Calculated properties

compound; case; method; remark; result
CHC(O)O* dissociation to CC(O)O* + H* at the (100) surface of rhodium; -; rev-vdW-DF2; not checked against measurements; reaction energy with each species adsorbed separately 0.06 eV
pristine amorphous HfO2 surface; etch step SF4(g) → 2 F (each on 1 Hf) + SF2 (on 1 O), with the surface's O-Hf formed, and Hf-O and Hf-O parted (SF4 breaking its S-F bond), 1.19 nm² slab cell; ωB97M-V//r2SCAN+rVV10; "not checked against measurements; one patch of a glass that a learned potential made"; energy of the product relative to the separated reactants -3.65 eV